Simulation summary

Lu-doped layered hexagonal Ga0.75Sc0.25N (12.5% of cation sites, layers held flat), σ = 0, single SQS configuration, Ga30Sc12Lu6N48 by HSE06 on r²SCAN+rVV10 geometries (remark: this method missed its lab check) -> computed band gap (counting any defect levels) 2.58 eV
ZrO2:Ti (Pca2₁, Ti on 6.25% of cation sites), ε = -3% (biaxial), (111) film, Zr30Ti2O64 SQS supercell, uniform P reversal, oxygen moving across the cation planes via a Pbcm structure by HSE06 on r²SCAN+rVV10 geometries -> computed band gap (at the transition state) 4.86 eV
La-doped layered hexagonal GaN (16.7% of cation sites, layers held flat), in-plane cell vectors of the wurtzite phase's (0001) plane scaled by +1% biaxial strain, one special quasi-random Ga40La8N48 cell by HSE06 on r²SCAN+rVV10 geometries (remark: this method missed its lab check) -> computed band gap (counting any defect levels) 2.23 eV
polar orthorhombic (Pca21) ZrO2 with Si on 6.25% of the cation sites, with the dopants filling adjacent cation planes in turn, normal to the polar phase's c axis, stress-free, Zr30Si2O64 cell, uniform polarization reversal with the polar and spacer layers swapping roles by HSE06 on r²SCAN+rVV10 geometries -> computed band gap (at the transition state) 5.55 eV
Ca and Si co-doped wurtzite GaN (25% and 25% of cation sites, respectively), σ = 0, single SQS configuration, Ga24Ca12Si12N48 by r²SCAN+rVV10 (remark: the same calculation in HSE06 missed its lab check) -> computed band gap (counting any defect levels) 1.78 eV
rutile cell of 8 TiO2 formula units in which 1 Mg and 1 W occupy Ti sites, minimum-energy configuration among those examined, symmetry P1, at zero applied stress by HSE06 on r²SCAN+rVV10 geometries (remark: not checked against measurements) -> computed band gap 3.44 eV
m-ZrO2 (space group P21/c) with uncompensated oxygen vacancies at 1.56% of oxygen sites, lattice-matched to the (111) plane of the polar phase at 0% biaxial strain, in its own lowest-energy orientation, Zr32O63 supercell by GGA-PBEsol (remark: not checked against measurements; the monoclinic phase is strongly distorted) -> computed band gap (counting any defect levels) 1.36 eV
P42/nmc tetragonal HfO2, Mg on 3.12% of cation sites, compensating O vacancies on 1.56% of O sites, εxx = εyy = +1% referred to the polar phase's (001) plane, this phase's own lowest-energy orientation, one SQS realization, Hf31MgO63 by HSE06 on r²SCAN+rVV10 geometries (remark: not checked against measurements; the tetragonal cell is distorted, and is tetragonal only on average) -> computed band gap (counting any defect levels) 5.77 eV
single CuInP2S6-type layer of CuInP2S6, ε_biaxial = -1%, optimized from a polar input structure, P along +z by HSE06 on r²SCAN+rVV10 geometries (remark: not checked against measurements) -> computed band gap 2.95 eV
(110)-oriented TiO2/HfO2 superlattice in the rutile structure, cation planes per layer: 1/1, stress: 0, space group: Pm by DD-PBE0 on r²SCAN+rVV10 geometries (remark: not checked against measurements) -> computed band gap 4.04 eV
antipolar orthorhombic (Pbca) Hf0.25Zr0.75O2 with Ce on 3.12% of the cation sites, stress-free, one quasi-random Zr24Hf7CeO64 cell by r²SCAN (remark: not checked against measurements) -> computed band gap (counting any defect levels) 2.48 eV
anatase-type TiO2 containing 1 oxygen vacancy and 2 Ti-site In for every 8 formula units, minimum-energy configuration among those examined, symmetry P1, at zero applied stress by HSE06 on r²SCAN+rVV10 geometries (remark: not checked against measurements; the anatase cell is probably only metastable; the anatase cell is partly reconstructed) -> computed band gap 4.40 eV